Calculated properties

r²SCAN predicts that Pr2Co2Si2I [P-4m2, No. 115] has an average volume per atom of 23.1 Å3/atom.
the learned potential PET-MAD, at its own relaxed structure and not DFT's predicts that IrPt2B2 [P6_3/mmc, No. 194] has a volume after relaxation with a machine learning potential of 12.00 Å3/atom, a MLFF-predicted E_form after MLFF relaxation of -0.218 eV per atom and an energy relative to competing phases from a machine-learning potential at its own optimized geometries of 65 meV atom⁻¹.
r²SCAN+rVV10 gives Sc3Te4Cl [C2/m, No. 12] a net spin moment of 0.00 μB per atom.
RPBE energies in a Boltzmann average over cells with 0 to 3 CO predicts that the −1.5% strained Pd3Ag/Ru(0001) surface at 120 °C has a degree of surface coverage by CO of 0.24 ML.
r²SCAN+rVV10, with faces that a learned potential relaxed and DFT didn't gives YZrSb [I4/mmm, No. 139] (face: (0 0 1)) an energy of formation of a 5 nm nanocrystal based on surface slabs optimised with an ML potential instead of DFT of -0.682 eV per atom.
r²SCAN predicts that Ti3N2 [I4/mmm, No. 139] has a calculated density of 5.09 g/cc, an E_hull (compound itself excluded from the hull) of 45 meV atom⁻¹, an E_coh of 6.36 eV per atom and a density of states at the Fermi energy of 0.39 per eV per atom.
r²SCAN predicts that Ba(BrO3)Br [Pnma, No. 62] has a calculated band gap Eg of 4.19 eV.
r²SCAN predicts that a (001) slab of LiAlGe [P4/nmm, No. 129] has an E_vac − EF of 2.93 eV.